Simulation summary

| Compound | Space group | Theory | Result |
|---|---|---|---|
| Ba2 Mn1 S5 Y1 | Cmc2_1 | r2SCAN+rVV10 | C44 13.6 GPa; C55 37.3 GPa; C66 30.5 GPa |
| Rb3Bi2SbTe6 | C2/m | r2SCAN+rVV10 | computed minimum direct band gap 1.29 eV; computed E_g (with SOC) 0.65 eV |
| Pt8 Ti1 | I4/mmm | DFT (r2SCAN) | CIELAB lightness L* 85; a* value 1; CIELAB b* (+ yellow, − blue) -4; C*_ab 4 |
| C2 Mg1 O6 Ra1 | R-3m | DFT (r2SCAN) | energy separation ΔE to the next valence band 0.14 eV |
| Au2 Ba1 La1 Sn2 | P-3m1 | DFT (r2SCAN) | shear modulus G 26.8 GPa; E-modulus 69.3 GPa; Poisson's ratio (μ) 0.29; density ρ 8.64 g/cc; bulk modulus under hydrostatic loading 50.6 GPa; universal anisotropic index 1.0 |
| Nb6SI9 | P-1 | hybrid DFT (HSE06) | computed band gap E_g 1.05 eV |
| YNiBN | P4/nmm | DFT (r2SCAN) | Bader partial charge averaged over Y sites 1.92 e; Bader partial charge averaged over Ni sites -0.21 e; Bader partial charge averaged over B sites 0.43 e; Bader partial charge averaged over N sites -2.14 e |
| Hf1 Ir1 Pd1 Sc1 | F-43m | DFT (r2SCAN) | 3d-projected local density of states at the Fermi level per eV per scandium atom 0.56; 5d-projected local density of states at the Fermi level per eV per hafnium atom 0.70; 5d-projected local density of states at the Fermi level per eV per iridium atom 0.25; 4d-projected local density of states at the Fermi level per eV per palladium atom 0.27 |
| Ge2 Hf2 Rh1 | C2/m | DFT (r2SCAN) | reflectivity for light of wavelength 450 nm 48 %; reflectivity for light of wavelength 550 nm 53 %; reflectivity for light of wavelength 633 nm 49 %; reflectivity for light of wavelength 650 nm 49 % |
| Fe4 V1 Zr5 | P4/mmm | DFT (r2SCAN) | worst-axis resistivity scaling figure of merit ρ_0 × λ 46.3 ×10⁻¹⁶ Ω m²; current spin polarization 8 % |
| Cu1 Ni4 Rh4 | I4/mmm | DFT (r2SCAN) | worst-axis resistivity scaling figure of merit ρ_0 × λ 10.3 ×10⁻¹⁶ Ω m²; current spin polarization 46 % |
| Ca1 Hf1 La2 O6 | P2_1/c | hybrid DFT (HSE06) | computed minimum direct band gap 6.43 eV; computed E_g (with SOC) 6.36 eV; computed direct band gap with SOC 6.42 eV |